First-principles data

PbSi3C2Ge2 [Amm2] by PET-OMat-S (machine-learned potential) (remark: without LO-TO splitting) -> top zone-centre optical mode 781 cm⁻¹
B3PSb2 [P3m1], -1% isotropic strain within the (0001) plane by HSE06+D3(BJ) -> calculated electronic band gap 0.95 eV